Crystal & Case & Method & Remark & O 1s BE shift (initial state only) vs. mean O BE of the defect-free film [eV] & O 1s binding energy shift without final-state effects, relative to the same atom in the absence of the defect [eV] \\
\hline
amorphous InGaZnO₄ & O atom (bonded to 1 Ga and 2 Zn; 3.44 Å from the defect) at an O vacancy (charge 0; the missing O was bonded to 1 Ga and 2 Zn; nearest metals Zn at 1.8 Å, Zn at 2.4 Å, Ga at 3.5 Å, Zn at 3.6 Å and Zn at 3.6 Å) & r2SCAN & not checked against measurements; a learned potential made the glass; it may ionize in a larger cell; includes a lasting rearrangement of the glass; with the core hole its sign may differ & 0.20 & 0.38 \\